Cs$_{2}$KIrO$_{6}$ (#225) was studied in r2SCAN, where its E$_{form}$ equals -1.13 eV/atom.

Within HSE06, MoPd$_{3}$Si$_{5}$ (#156) is found to have an E$_{form}$ of -0.13 eV/atom.

Within PBEsol, BeMg2Te2Se (Cm) is found to have an E$_{form}$ of -0.69 eV/atom.

Within r2SCAN, Cu$_{2}$SiSe$_{3}$ (#8) (Cm order with 50% unlike pairs) is found to have an E$_{form}$ of -0.26 eV/atom.

Within HSE06, Sc$_{4}$CSb$_{2}$ (#139) is found to have an E$_{form}$ of -0.99 eV/atom.

Ag$_{2}$ZnGeSe$_{4}$ (#121) was studied in PET-OMAD-S (machine-learned potential), where its E$_{form}$ equals -0.26 eV/atom.

Within TPSS, SnSi5 (P2/c) (remark: doubtful: it includes the strain energy of another functional's geometry) is found to have an E$_{form}$ of 0.10 eV/atom.

Within PBEsol, YFeGe2 (Cmcm) is found to have an E$_{form}$ of -0.55 eV/atom.

MnNi$_{6}$Ga (#187) was studied in LDA, where its E$_{form}$ equals -0.15 eV/atom.

Sb$_{2}$GaP$_{2}$As (#107) was studied in PBEsol+D3 (remark: doubtful: it includes the strain energy of another functional's geometry), where its E$_{form}$ equals 0.04 eV/atom.

RbKAgAs (P21/m) was studied in PET-OMat-S (machine-learned potential), where its E$_{form}$ equals -0.38 eV/atom.

Within SCAN, IrPtNi$_{2}$Al$_{4}$ (#107) (remark: doubtful: it includes the strain energy of another functional's geometry) is found to have an E$_{form}$ of -1.00 eV/atom.

Within r2SCAN, Pb5SSe2Te2 (R3m) is found to have an E$_{form}$ of -0.60 eV/atom.

La2SnBr2 (P-3m1) was studied in HSE06+D3(BJ), where its E$_{form}$ equals -1.75 eV/atom.

AlBN$_{2}$ (#11) was studied in HSE06+D3(BJ) (remark: doubtful: it includes the strain energy of another functional's geometry), where its E$_{form}$ equals 0.10 eV/atom.

Ca$_{2}$LuAgTe$_{4}$ (#10) was studied in PBEsol, where its E$_{form}$ equals -1.16 eV/atom.

Within AM05, Hg$_{5}$S$_{2}$Se$_{2}$Te (#12) (remark: doubtful: it includes the strain energy of another functional's geometry) is found to have an E$_{form}$ of -0.28 eV/atom.

Within MACE-MPA-0 (machine-learned potential), Ba$_{2}$SrRuSe$_{6}$ (#87) is found to have an E$_{form}$ of -1.16 eV/atom.

Within rSCAN, AgNa$_{2}$VSe$_{4}$ (#121) (remark: doubtful: it includes the strain energy of another functional's geometry) is found to have an E$_{form}$ of -0.77 eV/atom.

Nb$_{3}$Ta$_{2}$W$_{3}$ (#71) was studied in r2SCAN+SOC, where its E$_{form}$ equals -0.02 eV/atom.

Li$_{2}$Ba$_{2}$SbBi (#187) was studied in HSE06, where its E$_{form}$ equals -1.05 eV/atom.

WMo$_{3}$SSe$_{7}$ (#156) was studied in SG4 (remark: doubtful: it includes the strain energy of another functional's geometry), where its E$_{form}$ equals -0.69 eV/atom.

Within HSE06+D3(BJ), Pt$_{2}$PdSe$_{6}$ (#162) (P-31m order with 33% unlike pairs) (remark: doubtful: it includes the strain energy of another functional's geometry) is found to have an E$_{form}$ of -0.40 eV/atom.

When W2C (phase not stated) is measured, the formation enthalpy is -6.3 kcal/mol (298 K, combustion calorimetry). Within PBEsol, tungsten hemicarbide (W$_{2}$C) (#62) is found to have an E$_{form}$ of -0.07 eV/atom.